Crystal, Symmetry, Theory, Remark, "Undoped Seebeck coefficient (a, 300 K) [μV/K]", "Undoped Seebeck coefficient (a, 600 K) [μV/K]", "Undoped Seebeck coefficient (a, 900 K) [μV/K]", "Undoped Seebeck coefficient (c, 300 K) [μV/K]", "Undoped Seebeck coefficient (c, 600 K) [μV/K]", "Undoped Seebeck coefficient (c, 900 K) [μV/K]"
LiYbAlF6, "P-31c, No. 163", r²SCAN+SOC, "The undoped crystal's own electrons and holes change the coefficient by 10 μV/K or more up to 10²¹ per cm³ at 300 K, up to 10²¹ at 600 K and up to 10²¹ at 900 K, and the second set's often at heavier doping and lower temperature too. Those values, of which some even have their sign reversed, hang on the overlap, and on giving electrons and holes the same relaxation time. r2SCAN can close a real gap. HSE06 gives these bands a gap of 2.28 eV; The holes are so heavy that they may hop rather than move in bands, which the calculation assumes", -38, -49, -59, -34, -56, -63